crystal, case, method, remark, result
a-Ga-Zn-O (cation ratio Ga:Zn = 2:1), "O atom (bonded to 1 Ga and 3 Zn; 2.83 Å from the defect) at an O vacancy holding one H (charge -1; as H on metal; the missing O was bonded to 2 Ga and 1 Zn; nearest metals Ga at 1.4 Å, Zn at 1.5 Å, Ga at 2.1 Å, Zn at 3.1 Å and Ga at 3.3 Å)", DFT-r2SCAN, "such values missed their lab check; a learned potential made the glass; metals trap two of the electrons, and in HSE06 such forms are almost never as stable as charge +1", ¹⁷O quadrupolar coupling constant C_Q -1.95 MHz; quadrupole asymmetry parameter η 0.43
a-InGaZnO₄ (cooling rate 270 K/ps), "O atom (neighbours Zn at 2.00 Å (which has 4 O), In at 2.04 Å (5 O), Ga at 2.04 Å (5 O), In at 2.33 Å (5 O); 2.92 Å from the defect) at an O vacancy (charge 0; the missing O was bonded to 2 In and 2 Zn; nearest metals Zn at 1.7 Å, In at 1.9 Å, In at 2.1 Å, Zn at 2.6 Å and Zn at 3.2 Å)", LAK on r2SCAN geometries, such values missed their lab check; a learned potential made the glass, ¹⁷O quadrupolar coupling constant C_Q -2.73 MHz; quadrupole asymmetry parameter η 0.49
a-In–Ga–Zn–O with cation ratio In:Ga:Zn = 1:4:1, "O atom (bonded to 3 Ga; 3.25 Å from the defect) at an O vacancy (charge +2; the missing O was bonded to 1 In and 2 Ga; nearest metals Ga at 2.4 Å, In at 2.5 Å, Ga at 2.9 Å, Ga at 2.9 Å and Ga at 3.3 Å)", LAK on r2SCAN geometries, such values missed their lab check; a learned potential made the glass, ¹⁷O quadrupolar coupling constant C_Q 4.20 MHz
amorphous In-Zn oxide (In:Zn = 1:1), "O atom (bonded to 1 In and 2 Zn; to 2 In and 3 Zn without the defect; 1.60 Å from the defect) at interstitial H (charge -1; as a hydroxyl; nearest metals Zn at 2.3 Å, In at 2.5 Å, In at 2.6 Å, In at 2.8 Å and In at 2.8 Å)", LAK on r2SCAN geometries, "such values missed their lab check; a learned potential made the glass; metals trap two of the electrons, and in HSE06 such forms are almost never as stable as charge +1; includes a lasting rearrangement of the glass; the sign means little, as η is near 1", ¹⁷O quadrupolar coupling constant C_Q -4.03 MHz
a-Ga-Zn-O (cation ratio Ga:Zn = 1:2), "O atom (bonded to 1 Ga and 3 Zn at 1.87 to 2.18 Å), non-defective cell, melt-quench realization 1", DFT-r2SCAN, such values missed their lab check; a learned potential made the glass, ¹⁷O quadrupolar coupling constant C_Q 1.64 MHz; quadrupole asymmetry parameter η 0.58
amorphous In-Zn oxide (In:Zn = 1:3), "O atom (bonded to 1 In and 3 Zn at 1.96 to 2.30 Å), defect-free, quenched sample 3", DFT-r2SCAN, such values missed their lab check; a learned potential made the glass, ¹⁷O quadrupolar coupling constant C_Q 1.55 MHz; quadrupole asymmetry parameter η 0.65
a-In-Ga-O (cation ratio In:Ga = 1:2), "O atom (bonded to 2 In and 2 Ga; 2.78 Å from the defect) at an O vacancy (charge +2; the missing O was bonded to 2 In and 2 Ga; nearest metals In at 2.1 Å, Ga at 2.4 Å, Ga at 2.5 Å, In at 2.5 Å and Ga at 3.6 Å)", DFT-r2SCAN, such values missed their lab check; a learned potential made the glass, ¹⁷O quadrupolar coupling constant C_Q 3.96 MHz; quadrupole asymmetry parameter η 0.39
amorphous In-Ga oxide (In:Ga = 1:5), "O atom (bonded to 1 In and 2 Ga; 3.58 Å from the defect) at an O vacancy holding one H (charge +1; as H on metal; the missing O was bonded to 3 Ga; nearest metals Ga at 1.9 Å, Ga at 2.1 Å, Ga at 2.3 Å, In at 3.0 Å and Ga at 3.4 Å)", HSE06 on r2SCAN geometries, such values missed their lab check; a learned potential made the glass, ¹⁷O quadrupolar coupling constant C_Q 4.97 MHz
amorphous In-Ga-Zn oxide (In:Ga:Zn = 2:1:2), "O atom (bonded to 2 In and 1 Zn at 1.96 to 2.11 Å), defect-free, quenched sample 4", LAK on r2SCAN geometries, "such values missed their lab check; a learned potential made the glass; the sign means little, as η is near 1", ¹⁷O quadrupolar coupling constant C_Q -3.97 MHz
amorphous In-Ga-Zn oxide (In:Ga:Zn = 1:3:2), "O atom (bonded to 1 In and 3 Zn; 2.82 Å from the defect) at interstitial H (charge -1; as a hydroxyl; nearest metals Ga at 2.4 Å, Zn at 2.6 Å, In at 2.9 Å, Zn at 3.0 Å and Zn at 3.0 Å)", DFT-r2SCAN, "such values missed their lab check; a learned potential made the glass; metals trap two of the electrons, and in HSE06 such forms are almost never as stable as charge +1; includes a lasting rearrangement of the glass", ¹⁷O quadrupolar coupling constant C_Q 1.63 MHz; quadrupole asymmetry parameter η 0.63
a-In–Ga–Zn–O with cation ratio In:Ga:Zn = 2:2:1, "O atom (neighbours Ga at 1.91 Å (which has 5 O), Ga at 1.91 Å (5 O), In at 2.08 Å (5 O); 2.5 Å from the defect) at interstitial H (charge -1; as H on metal; nearest metals Ga at 1.6 Å, In at 1.9 Å, Ga at 2.7 Å, Zn at 3.1 Å and Ga at 3.2 Å)", LAK on r2SCAN geometries, such values missed their lab check; a learned potential made the glass; usually not the lowest form at this charge, ¹⁷O quadrupolar coupling constant C_Q 3.15 MHz; quadrupole asymmetry parameter η 0.52
a-In-Zn-O (cation ratio In:Zn = 2:1), "O atom (bonded to 3 In and 1 Zn; 2.85 Å from the defect) at an O vacancy holding one H (charge +1; as H on metal; the missing O was bonded to 3 In; nearest metals In at 1.8 Å, In at 2.1 Å, In at 3.5 Å, In at 3.6 Å and In at 3.6 Å)", HSE06 on r2SCAN geometries, such values missed their lab check; a learned potential made the glass; includes a lasting rearrangement of the glass, ¹⁷O quadrupolar coupling constant C_Q -2.92 MHz
a-In–Ga–Zn–O with cation ratio In:Ga:Zn = 3:1:2, "O atom (bonded to 2 In and 1 Zn at 1.94 to 2.13 Å), non-defective cell, melt-quench realization 7", DFT-r2SCAN, such values missed their lab check; a learned potential made the glass, ¹⁷O quadrupolar coupling constant C_Q -2.25 MHz; quadrupole asymmetry parameter η 0.46
amorphous In-Ga-Zn oxide (In:Ga:Zn = 1:1:2), "O atom (bonded to 1 In, 1 Ga and 1 Zn; 2.85 Å from the defect) at an O vacancy holding one H (charge -1; as H on metal; the missing O was bonded to 2 Ga and 1 Zn; nearest metals Ga at 1.6 Å, Zn at 2.0 Å, In at 3.0 Å, Zn at 3.2 Å and Zn at 3.4 Å)", DFT-r2SCAN, "such values missed their lab check; a learned potential made the glass; it may ionize in a larger cell; metals trap two of the electrons, and in HSE06 such forms are almost never as stable as charge +1; includes a lasting rearrangement of the glass", ¹⁷O quadrupolar coupling constant C_Q 5.49 MHz; quadrupole asymmetry parameter η 0.17
a-In–Ga–Zn–O with cation ratio In:Ga:Zn = 1:2:1, "O atom (bonded to 3 Ga and 1 Zn at 1.84 to 2.27 Å), non-defective cell, melt-quench realization 3", DFT-r2SCAN, such values missed their lab check; a learned potential made the glass, ¹⁷O quadrupolar coupling constant C_Q 4.15 MHz; quadrupole asymmetry parameter η 0.38
a-In-Ga-O (cation ratio In:Ga = 2:1), "O atom (bonded to 1 In and 2 Ga; 2.58 Å from the defect) at an O vacancy holding two H (charge +2; as one H on metal and a hydroxyl; the missing O was bonded to 3 In and 1 Ga; nearest metals In at 2.1 Å, Ga at 2.1 Å, In at 2.4 Å, In at 2.6 Å and In at 3.3 Å)", DFT-r2SCAN, such values missed their lab check; a learned potential made the glass, ¹⁷O quadrupolar coupling constant C_Q 5.25 MHz; quadrupole asymmetry parameter η 0.57